DFT results

With rev-vdW-DF2//r2SCAN+rVV10, we obtain for gaseous Al(C2H5)3 (remark: only r2SCAN+rVV10 has a lab check's verdict) a dimerisation energy per dimer formed, with bound dimers negative of -0.87 eV. Calculations on gaseous In(OCH3)3 with ωB97M-V//r2SCAN+rVV10 (remark: only r2SCAN+rVV10 has a lab check's verdict) yield a dimerisation energy per dimer formed, with bound dimers negative of -2.43 eV. With rev-vdW-DF2//r2SCAN+rVV10, we obtain for gaseous Ga(C2H5)3 (remark: only r2SCAN+rVV10 has a lab check's verdict) a dimerisation energy per dimer formed, with bound dimers negative of -0.26 eV.